Q: What does r2SCAN+rVV10 give for Y-for-Al substitution at the (10-10) 180° domain wall of wurtzite-structure AlN (zigzag IDB* model, biaxial basal strain Δa/a = +2%, one defect (q = 0) in each 93 Å² of wall)?
A: The shortest bond of Y (at its best place at the wall) is 2.17 Å, the Bader charge of Y (at its best place at the wall) is 1.99 e, the shortest bond of Y (in its preferred domain) is 2.17 Å and the Bader charge of Y (in its preferred domain) is 1.98 e.

Task: estimate the r2SCAN+rVV10 result for Y impurity replacing Zr at the 180° DW on (100) in the polar o-phase (Pca2_1) of ZrO2 (with the tetragonal pattern reversed and the polar layers in register, charge -1, defect at (0, 0, 0) of the non-polar parent's cell, one defect per 51 Å² of wall).
Answer: shortest bond of Y (at its best place at the wall) 2.16 Å, Bader charge of Y (at its best place at the wall) 2.24 e, shortest bond of Y (in its preferred domain) 2.16 Å and Bader charge of Y (in its preferred domain) 2.25 e

Q: What does r2SCAN+rVV10 give for Y in place of Hf paired with a vacancy of O at the 180° domain wall on (010) in polar orthorhombic (Pca21) HfO2 (with the tetragonal pattern kept and the polar layers in register, charge +1, defect at (0, 0, 0) and (-0.25, -0.25, -0.25) of the non-polar parent's cell, 3-fold O site, one defect per 53 Å² of wall) (remark: the defect changes its form as the wall passes)?
A: The shortest bond of Y (in its preferred domain) is 2.11 Å and the Bader charge of Y (in its preferred domain) is 2.22 e.

Task: estimate the r2SCAN+rVV10 result for Y-for-Ga substitution at the (10-10) 180° domain wall of wurtzite-structure GaN (IDB*-type inversion domain wall (zigzag), defect in the 0 charge state, areal defect density 1/99 Å⁻²).
Answer: shortest bond of Y (at its best place at the wall) 2.16 Å, Bader charge of Y (at its best place at the wall) 2.00 e, shortest bond of Y (in its preferred domain) 2.17 Å and Bader charge of Y (in its preferred domain) 1.99 e

Task: estimate the r2SCAN+rVV10 result for Y on the Hf sublattice paired with a missing O atom at the 180° ferroelectric domain wall on (010) in polar orthorhombic (Pca2₁) Hf0.5Zr0.5O2 (tetragonal displacement pattern kept, polar layers unshifted, cations ordered on alternate (001) planes, +1 charge state, defect at (x, y, z) = (0, 0, 0) and (0.25, -0.25, -0.25) of the nonpolar parent cell, 3-fold O site, areal defect density 1/(53 Å²) on the wall) (remark: the defect changes its form as the wall passes).
Answer: shortest bond of Y (in its preferred domain) 2.17 Å and Bader charge of Y (in its preferred domain) 2.22 e

Q: What does r2SCAN+rVV10 give for Y in place of Al paired with O in place of N at the 180° domain wall on (10-10) in wurtzite AlN (the zigzag inversion boundary IDB*, charge +1, defect at (0.333, 0.667, 0) and (0.333, 0.667, -0.5) of the non-polar parent's cell, one defect per 93 Å² of wall)?
A: The shortest bond of Y (at its best place at the wall) is 2.13 Å, the Bader charge of Y (at its best place at the wall) is 1.98 e, the shortest bond of O (at its best place at the wall) is 1.88 Å, the Bader charge of O (at its best place at the wall) is -1.75 e, the shortest bond of Y (in its preferred domain) is 2.13 Å and the Bader charge of Y (in its preferred domain) is 1.98 e.